Q: What does PBEsol ΔSCF on HSE06 geometries give for an N atom (bonded to 2 Si at 1.73 Å and 1 Ga at 1.91 Å; 3.7 Å from the defect's centre; 1.2 Å into the amorphous Si3N4 from the interface at the metal face (0001) of Al0.25Ga0.75N) at interstitial H (charge -1; 0.9 Å into the amorphous Si3N4 from the interface at the metal face (0001) of Al0.25Ga0.75N) in a stack of Si3N4/Al0.25Ga0.75N stack with interfaces on the polar Al0.25Ga0.75N faces (remark: atoms' shifts narrowly missed their lab check; one small model of the interface; a bond of the stack has broken)?
A: The N 1s core-level shift relative to the same atom in the defect-free structure is -0.17 eV, the N 1s binding-energy shift excluding final-state screening, vs. the same atom with no defect is -0.14 eV and the final-state (screening) contribution to the N 1s binding energy shift relative to the same atom in the defect-free structure is -0.03 eV.

Task: estimate the transition-state theory on optB88-vdW//r2SCAN+rVV10 result for the reaction Ru(C6H6)(chd) → Ru(chd)* + C6H6* (Ru(C6H6)(chd) = (benzene)(1,3-cyclohexadiene)ruthenium) on Ru (0001), bare (1.01 nm² cell, gas at 10 Pa) (remark: r2SCAN+rVV10 missed its lab check on sticking probabilities; a higher saddle may lie on the way; crowded by its periodic images; the adsorbed molecule has a nearly broken bond; the product can fall back, so it assumes a further step that takes 1 s; the saddle covers only part of the step; with estimated vibrations).
Answer: base-10 logarithm of the per-site net rate in s⁻¹ at 150 °C, assuming no competing reactions 3.4, base-10 logarithm of the per-site net rate in s⁻¹ at 250 °C, assuming no competing reactions 3.9, base-10 logarithm of the per-site net rate in s⁻¹ at 350 °C, assuming no competing reactions 3.6 and base-10 logarithm of the per-site net rate in s⁻¹ at 450 °C, assuming no competing reactions 3.4